- Ni2Ta5Ti in #115: DFT-r2SCAN elastic modulus C33 388.4 GPa, elastic modulus C44 78.35 GPa, ν (Hill average) 0.286, polycrystalline longitudinal sound velocity 4.945 km/s, transverse elastic wave velocity in the polycrystal 2.709 km/s, Debye temperature from elastic constants 357.1 K
- Ir2NiZr in #123: DFT-HSE06 elastic modulus C33 387.9 GPa, elastic modulus C44 162.9 GPa, ν (Hill average) 0.274
- Si2Ta3 in #127: DFT-r2SCAN elastic modulus C33 328.4 GPa, elastic modulus C44 147.1 GPa, ν (Hill average) 0.264, polycrystalline longitudinal sound velocity 5.554 km/s, transverse elastic wave velocity in the polycrystal 3.146 km/s, Debye temperature from elastic constants 416.4 K
- V3CrAl2C2 in P3m1: DFT-PBEsol elastic modulus C33 341.1 GPa, elastic modulus C44 159.6 GPa, ν (Hill average) 0.199, polycrystalline longitudinal sound velocity 8.571 km/s, transverse elastic wave velocity in the polycrystal 5.253 km/s, Debye temperature from elastic constants 765.8 K
- chalcopyrite CdSiAs2 in I-42d: DFT-r2SCAN elastic modulus C33 89.25 GPa, elastic modulus C44 47.81 GPa, ν (Hill average) 0.284, polycrystalline longitudinal sound velocity 4.788 km/s, transverse elastic wave velocity in the polycrystal 2.632 km/s, Debye temperature from elastic constants 302.9 K
- YNi2Zn4 in P42/mnm: DFT-PBEsol elastic modulus C33 182.4 GPa, elastic modulus C44 45.32 GPa, ν (Hill average) 0.357, polycrystalline longitudinal sound velocity 4.734 km/s, transverse elastic wave velocity in the polycrystal 2.230 km/s, Debye temperature from elastic constants 305.5 K
- LaYAu4 in P4/mmm: DFT-PBEsol elastic modulus C33 182.9 GPa, elastic modulus C44 25.60 GPa, ν (Hill average) 0.365, polycrystalline longitudinal sound velocity 3.289 km/s, transverse elastic wave velocity in the polycrystal 1.517 km/s, Debye temperature from elastic constants 182.9 K
- Au4CuGa2Sr in #166: DFT-PBEsol elastic modulus C33 93.66 GPa, elastic modulus C44 20.18 GPa, ν (Hill average) 0.365, polycrystalline longitudinal sound velocity 3.161 km/s, transverse elastic wave velocity in the polycrystal 1.456 km/s, Debye temperature from elastic constants 182.8 K
- Ta3In in P4/mmm: DFT-r2SCAN elastic modulus C33 231.3 GPa, elastic modulus C44 100.2 GPa, ν (Hill average) 0.290, polycrystalline longitudinal sound velocity 4.368 km/s, transverse elastic wave velocity in the polycrystal 2.376 km/s, Debye temperature from elastic constants 297.3 K
- PtRu5 in #187: DFT-PBEsol elastic modulus C33 606.0 GPa, elastic modulus C44 139.5 GPa, ν (Hill average) 0.281, polycrystalline longitudinal sound velocity 6.274 km/s, transverse elastic wave velocity in the polycrystal 3.462 km/s, Debye temperature from elastic constants 480.9 K
- Zr2Pd2AlSb in I-42d: DFT-r2SCAN elastic modulus C33 191.5 GPa, elastic modulus C44 67.97 GPa, ν (Hill average) 0.298, polycrystalline longitudinal sound velocity 5.338 km/s, transverse elastic wave velocity in the polycrystal 2.865 km/s, Debye temperature from elastic constants 347.2 K
- CaSn2SrZn2 in #156: DFT-r2SCAN (remark: doubtful: it relaxed to a cell whose proportions differ from the given one's by over 8%) elastic modulus C33 49.81 GPa, elastic modulus C44 30.98 GPa, ν (Hill average) 0.191, polycrystalline longitudinal sound velocity 4.187 km/s, transverse elastic wave velocity in the polycrystal 2.588 km/s, Debye temperature from elastic constants 284.8 K
- AlPd2ScSr in #119: DFT-PBEsol elastic modulus C33 115.2 GPa, elastic modulus C44 21.20 GPa, ν (Hill average) 0.370, polycrystalline longitudinal sound velocity 4.282 km/s, transverse elastic wave velocity in the polycrystal 1.944 km/s, Debye temperature from elastic constants 235.8 K
- Ag2NiZn5 in #139: DFT-PBEsol elastic modulus C33 125.5 GPa, elastic modulus C44 69.03 GPa, ν (Hill average) 0.390, polycrystalline longitudinal sound velocity 4.244 km/s, transverse elastic wave velocity in the polycrystal 1.800 km/s, Debye temperature from elastic constants 252.4 K
- Al3FeRh2 in #123: DFT-PBEsol elastic modulus C33 358.7 GPa, elastic modulus C44 128.9 GPa, ν (Hill average) 0.253, polycrystalline longitudinal sound velocity 7.003 km/s, transverse elastic wave velocity in the polycrystal 4.029 km/s, Debye temperature from elastic constants 573.4 K
- Pt5Ru in #123: DFT-PBEsol elastic modulus C33 401.9 GPa, elastic modulus C44 100.8 GPa, ν (Hill average) 0.348, polycrystalline longitudinal sound velocity 4.617 km/s, transverse elastic wave velocity in the polycrystal 2.230 km/s, Debye temperature from elastic constants 304.4 K
- ClFRb in #139: DFT-PBEsol elastic modulus C33 63.04 GPa, elastic modulus C44 4.60 GPa, ν (Hill average) 0.317, polycrystalline longitudinal sound velocity 3.305 km/s, transverse elastic wave velocity in the polycrystal 1.710 km/s, Debye temperature from elastic constants 196.9 K
- Al2AuTi in #123: HISS elastic modulus C33 222.7 GPa, elastic modulus C44 84.92 GPa, ν (Hill average) 0.272
- BaCoGe2Rh in #119: DFT-PBEsol elastic modulus C33 70.11 GPa, elastic modulus C44 53.63 GPa, ν (Hill average) 0.252, polycrystalline longitudinal sound velocity 4.181 km/s, transverse elastic wave velocity in the polycrystal 2.407 km/s, Debye temperature from elastic constants 293.8 K
- AlBaCaPt in #160: DFT-PBEsol elastic modulus C33 22.55 GPa, elastic modulus C44 4.97 GPa, ν (Hill average) 0.386
- SrLaPt2As2 in P-3m1: DFT-PBEsol elastic modulus C33 113.6 GPa, elastic modulus C44 34.54 GPa, ν (Hill average) 0.311, polycrystalline longitudinal sound velocity 3.947 km/s, transverse elastic wave velocity in the polycrystal 2.066 km/s, Debye temperature from elastic constants 243.8 K
- AgCu2Pd3 in #164: DFT-PBEsol elastic modulus C33 291.0 GPa, elastic modulus C44 51.28 GPa, ν (Hill average) 0.338, polycrystalline longitudinal sound velocity 4.866 km/s, transverse elastic wave velocity in the polycrystal 2.406 km/s, Debye temperature from elastic constants 334.4 K
- Ag8BaSrZn2 in #187: DFT-PBEsol elastic modulus C33 122.0 GPa, elastic modulus C44 24.03 GPa, ω_max(Γ) of the simulation cell 209.8 cm^-1, mixing enthalpy with respect to P-6m2 SrAg4Zn and P-6m2 BaAg4Zn -0.601 meV per atom, ν (Hill average) 0.343, polycrystalline longitudinal sound velocity 3.621 km/s
- Au3Zn in #166: DFT-PBEsol elastic modulus C33 227.8 GPa, elastic modulus C44 28.02 GPa, ν (Hill average) 0.427
- Ir3Ta in #166: DFT-PBEsol elastic modulus C33 711.2 GPa, elastic modulus C44 187.6 GPa, ν (Hill average) 0.249, polycrystalline longitudinal sound velocity 5.465 km/s, transverse elastic wave velocity in the polycrystal 3.160 km/s, Debye temperature from elastic constants 426.8 K
- GaRu2Sc3 in #123: DFT-HSE06 elastic modulus C33 187.4 GPa, elastic modulus C44 67.87 GPa, ν (Hill average) 0.269, polycrystalline longitudinal sound velocity 5.748 km/s, transverse elastic wave velocity in the polycrystal 3.234 km/s, Debye temperature from elastic constants 415.8 K
- Ag2As2BaCa in #164: DFT-PBEsol elastic modulus C33 63.95 GPa, elastic modulus C44 31.38 GPa, ν (Hill average) 0.253
- Mg2Pt3Si in #166: DFT-r2SCAN elastic modulus C33 314.6 GPa, elastic modulus C44 47.60 GPa, ν (Hill average) 0.308, polycrystalline longitudinal sound velocity 4.801 km/s, transverse elastic wave velocity in the polycrystal 2.527 km/s, Debye temperature from elastic constants 333.7 K
- Hf4Ru5Y in #123: DFT-PBEsol elastic modulus C33 351.6 GPa, elastic modulus C44 73.56 GPa, ν (Hill average) 0.289, polycrystalline longitudinal sound velocity 4.946 km/s, transverse elastic wave velocity in the polycrystal 2.696 km/s, Debye temperature from elastic constants 348.1 K
- Cu5Ni3Pt2 in #187: DFT-PBEsol elastic modulus C33 339.1 GPa, elastic modulus C44 52.62 GPa, ν (Hill average) 0.331
- AlAs2Zr6 in #189: DFT-PBEsol elastic modulus C33 177.5 GPa, elastic modulus C44 77.98 GPa, ν (Hill average) 0.276, polycrystalline longitudinal sound velocity 5.649 km/s, transverse elastic wave velocity in the polycrystal 3.143 km/s, Debye temperature from elastic constants 385.5 K
- CoCu5Sn6 in #148: DFT-PBEsol elastic modulus C33 171.2 GPa, elastic modulus C44 65.55 GPa, ν (Hill average) 0.318, polycrystalline longitudinal sound velocity 4.302 km/s, transverse elastic wave velocity in the polycrystal 2.221 km/s, Debye temperature from elastic constants 283.0 K